At the B2GP-PLYP-D3(BJ)//ωB97X-D3(BJ) level, the gas-phase dissociative electron attachment e⁻ + Ni(CO)3(CNMe) → Ni(CO)3⁻ + CNMe (CNMe: methyl isocyanide) (remark: not checked against measurements; the double hybrid and the other functionals disagree; spin-contaminated) shows a thermochemical threshold energy at 0 K of 0.99 eV. At the ωB97M-V//ωB97X-D3(BJ) level, the gas-phase ion-pair formation e⁻ + MoCl(NCMe) → Mo(NCMe)⁺ (rearranged) + Cl⁻ + e⁻ (NCMe: acetonitrile) (remark: not checked against measurements; a ground state's spin is unsure) shows a thermochemical threshold energy at 0 K of 6.41 eV. At the B2GP-PLYP-D3(BJ)//ωB97X-D3(BJ) level, the electron-induced loss of a singly charged chlorine cation from gas-phase GeCl3(OH) leaving neutral GeCl2(OH) and 2 free electrons (remark: not checked against measurements) shows a thermochemical threshold energy at 0 K of 16.74 eV. At the PBE0-D3(BJ)//ωB97X-D3(BJ) level, the gas-phase dissociative electron attachment e⁻ + AlMe2(PH3) → AlMe(PH3)⁻ + CH3 (remark: not checked against measurements) shows a thermochemical threshold energy at 0 K of 2.04 eV. At the PBE0-D3(BJ)//ωB97X-D3(BJ) level, the gas-phase dissociative ionization e⁻ + Al(iPr)Cl → AlCl + iPr⁺ + 2 e⁻ (remark: not checked against measurements) shows a thermochemical threshold energy at 0 K of 8.49 eV. According to B2GP-PLYP-D3(BJ)//ωB97X-D3(BJ), the electron-induced loss of a singly charged chlorine cation from gas-phase RuCl3Br leaving neutral RuCl2Br and 2 free electrons (remark: not checked against measurements; a ground state's spin is unsure) has a thermochemical threshold energy at 0 K of 15.53 eV. At the r2SCAN-D4//ωB97X-D3(BJ) level, the gas-phase dissociative electron attachment e⁻ + SeH(NMe2) → SeH + NMe2⁻ (remark: not checked against measurements) shows a thermochemical threshold energy at 0 K of 1.42 eV. According to r2SCAN-D4//ωB97X-D3(BJ), dissociative electron ionisation of isolated Zr(SH)3 (products: Zr(SH)2, SH⁺, 2 e⁻) (remark: not checked against measurements; a ground state's spin is unsure) has a thermochemical threshold energy at 0 K of 14.32 eV. According to r2SCAN-D4//ωB97X-D3(BJ), the gas-phase dissociative ionization e⁻ + c-C2H4O → C2H3O⁺ (SMILES [CH]1CO1) + H + 2 e⁻ (parent molecule: ethylene oxide) has a thermochemical threshold energy at 0 K of 11.94 eV. At the B2GP-PLYP-D3(BJ)//ωB97X-D3(BJ) level, the gas-phase dissociative electron attachment e⁻ + Mo(NtBu)F2 → Mo(NtBu)F⁻ + F (remark: not checked against measurements; spin-contaminated) shows a thermochemical threshold energy at 0 K of 4.15 eV. According to CCSD(T)//ωB97X-D3(BJ), the reaction HfI4(g) + e⁻ → HfI3⁺(g) + I(g) + 2e⁻ (remark: not checked against measurements) has a thermochemical threshold energy at 0 K of 10.93 eV. According to ωB97M-V//ωB97X-D3(BJ), the gas-phase dissociative ionization e⁻ + Ti(allyl)Cl3 → TiCl3⁺ + allyl + 2 e⁻ (remark: not checked against measurements) has a thermochemical threshold energy at 0 K of 10.81 eV. According to B2GP-PLYP-D3(BJ)//ωB97X-D3(BJ), the gas-phase dissociative electron attachment e⁻ + Pd(allyl)F → Pd(allyl)⁻ (rearranged) + F (remark: not checked against measurements) has a thermochemical threshold energy at 0 K of 3.46 eV. According to ωB97M-V//ωB97X-D3(BJ), the gas-phase ion-pair formation e⁻ + TaO2F → TaO2⁺ + F⁻ + e⁻ (remark: not checked against measurements) has a thermochemical threshold energy at 0 K of 11.32 eV. At the r2SCAN-D4//ωB97X-D3(BJ) level, the gas-phase dissociative electron attachment e⁻ + butyrolactone → C4H5O2⁻ (SMILES O=C1[CH]CCO1) + H (parent molecule: γ-butyrolactone) (remark: not checked against measurements) shows a thermochemical threshold energy at 0 K of 2.29 eV. At the ωB97M-V//ωB97X-D3(BJ) level, the gas-phase dissociative ionization e⁻ + ZnMe2(PH3) → ZnMe2⁺ + PH3 + 2 e⁻ (remark: not checked against measurements) shows a thermochemical threshold energy at 0 K of 9.08 eV. At the ωB97M-V//ωB97X-D3(BJ) level, the gas-phase dissociative electron attachment e⁻ + AgCl(PMe3) → Ag(PMe3) + Cl⁻ (remark: not checked against measurements) shows a thermochemical threshold energy at 0 K of 1.04 eV. According to CCSD(T)//ωB97X-D3(BJ), the gas-phase ion-pair formation e⁻ + HCl → Cl⁻ + H⁺ + e⁻ (remark: not checked against measurements) has a thermochemical threshold energy at 0 K of 14.44 eV. At the PBE0-D3(BJ)//ωB97X-D3(BJ) level, the gas-phase dissociative electron attachment e⁻ + SiH3(CF3) → SiH3 + CF3⁻ (remark: not checked against measurements) shows a thermochemical threshold energy at 0 K of 1.91 eV. At the r2SCAN-D4//ωB97X-D3(BJ) level, the gas-phase dissociative ionization e⁻ + GeCl3(NEtMe) → GeCl3⁺ + NEtMe + 2 e⁻ (remark: not checked against measurements) shows a thermochemical threshold energy at 0 K of 11.32 eV. According to B2GP-PLYP-D3(BJ)//ωB97X-D3(BJ), the electron-induced loss of a singly charged chlorine cation from gas-phase CuCl(N2) leaving neutral Cu(N2) and 2 free electrons (remark: not checked against measurements; a ligand is only loosely held, with no true bond) has a thermochemical threshold energy at 0 K of 17.69 eV. At the ωB97M-V//ωB97X-D3(BJ) level, the gas-phase ion-pair formation e⁻ + CF3COOH → CF3⁻ + HOCO⁺ + e⁻ (parent molecule: trifluoroacetic acid) (remark: not checked against measurements) shows a thermochemical threshold energy at 0 K of 10.05 eV. According to ωB97M-V//ωB97X-D3(BJ), the electron-induced loss of a singly charged hydrogen cation from gas-phase Ni(O)H leaving neutral NiO and 2 free electrons (remark: not checked against measurements; a ground state's spin is unsure) has a thermochemical threshold energy at 0 K of 15.62 eV. At the CCSD(T)//ωB97X-D3(BJ) level, the gas-phase dissociative electron attachment e⁻ + HfCl2(NMe2) → HfCl2 + NMe2⁻ (remark: not checked against measurements; spin-contaminated) shows a thermochemical threshold energy at 0 K of 3.59 eV. At the r2SCAN-D4//ωB97X-D3(BJ) level, the gas-phase dissociative electron attachment e⁻ + SnMe3(NCO) → SnMe2(NCO)⁻ + CH3 (remark: not checked against measurements) shows a thermochemical threshold energy at 0 K of 0.32 eV. According to r2SCAN-D4//ωB97X-D3(BJ), gas-phase dissociative attachment (e + Al(SiH3)3 → SiH3 + Al(SiH3)2⁻) (remark: not checked against measurements) has a thermochemical threshold energy at 0 K of 0.94 eV. According to B2GP-PLYP-D3(BJ)//ωB97X-D3(BJ), the gas-phase dissociative electron attachment e⁻ + V(NEtMe)2 → V(NEtMe)⁻ + NEtMe (remark: not checked against measurements) has a thermochemical threshold energy at 0 K of 2.76 eV. According to CCSD(T)//ωB97X-D3(BJ), the ionizing electron–AsH2(OH) collision in the gas phase that yields the AsH2 cation, a neutral OH fragment and 2 free electrons (remark: not checked against measurements) has a thermochemical threshold energy at 0 K of 12.62 eV. According to PBE0-D3(BJ)//ωB97X-D3(BJ), the gas-phase dissociative ionization e⁻ + Ga(NEt2) → Ga⁺ + NEt2 + 2 e⁻ (remark: not checked against measurements) has a thermochemical threshold energy at 0 K of 9.02 eV. According to ωB97M-V//ωB97X-D3(BJ), dissociative electron ionisation of isolated TeH(NCO) (products: TeH, NCO⁺, 2 e⁻) (remark: not checked against measurements) has a thermochemical threshold energy at 0 K of 14.02 eV. At the ωB97M-V//ωB97X-D3(BJ) level, the gas-phase dissociative electron attachment e⁻ + GeMe3(iPr) → GeMe2(iPr) + CH3⁻ (remark: not checked against measurements) shows a thermochemical threshold energy at 0 K of 3.39 eV. According to CCSD(T)//ωB97X-D3(BJ), the gas-phase dissociative electron attachment e⁻ + AlF3(OMe2) → AlF2(OMe2) + F⁻ (remark: not checked against measurements) has a thermochemical threshold energy at 0 K of 3.85 eV.